{"compound": "Au4 In3 Sb1 Sn2", "space_group": "P3m1", "system": "neutral V_In (site 1 of 3), 30-atom cell", "method": "DFT (r2SCAN)", "average displacement of first-nearest-neighbor atoms away from the defect site [angstrom]": -0.029, "max. displacement of host atoms [angstrom]": 0.151}
{"compound": "Cr1 Ru4 Ti3", "space_group": "P4/mmm", "system": "neutral V_Cr, 32-atom cell", "method": "DFT-PBEsol", "average displacement of first-nearest-neighbor atoms away from the defect site [angstrom]": -0.045, "max. displacement of host atoms [angstrom]": 0.112}
{"compound": "Al4 Sc1 Ta1", "space_group": "F-43m", "system": "neutral Sc_Al, 24-atom cell", "method": "DFT (r2SCAN)", "average displacement of first-nearest-neighbor atoms away from the defect site [angstrom]": 0.036, "max. displacement of host atoms [angstrom]": 0.044}
{"compound": "Ag1 F2 Rb1", "space_group": "R-3m", "system": "neutral Rb_Ag, 28-atom cell", "method": "DFT (r2SCAN)", "average displacement of first-nearest-neighbor atoms away from the defect site [angstrom]": 0.492, "max. displacement of host atoms [angstrom]": 0.492}
{"compound": "Cu1 S4 Sn2", "space_group": "Fd-3m", "system": "neutral S_Cu, 28-atom cell", "method": "DFT (r2SCAN)", "average displacement of first-nearest-neighbor atoms away from the defect site [angstrom]": 0.141, "max. displacement of host atoms [angstrom]": 0.753}
{"compound": "Be12Mo", "space_group": "I4/mmm", "system": "neutral Be vacancy (14-fold site), 52-atom cell", "method": "DFT (r2SCAN)", "average displacement of first-nearest-neighbor atoms away from the defect site [angstrom]": 0.009, "max. displacement of host atoms [angstrom]": 0.097}
{"compound": "Cr1 Nb2 Pt9", "space_group": "P4/mmm", "system": "neutral V_Nb, 24-atom cell", "method": "DFT (r2SCAN)", "average displacement of first-nearest-neighbor atoms away from the defect site [angstrom]": -0.013, "max. displacement of host atoms [angstrom]": 0.152}
{"compound": "In1 La1 Pd6", "space_group": "P4/mmm", "system": "neutral V_La, 32-atom cell", "method": "DFT (r2SCAN)", "average displacement of first-nearest-neighbor atoms away from the defect site [angstrom]": -0.089, "max. displacement of host atoms [angstrom]": 0.179}